First-principles data

| compound | symmetry | theory | result |
|---|---|---|---|
| Rb3NaU3Se8 | C2/m | r2SCAN+rVV10 | spontaneous magnetization 0.14 T |
| Ba3Pt4Ge4 | Immm | DFT-r2SCAN | first-neighbor distance r(Ge–Ge) 2.50 angstrom; nearest-neighbour Pt–Ge distance 2.55 angstrom; nearest-neighbour Ba–Pt distance 3.34 angstrom |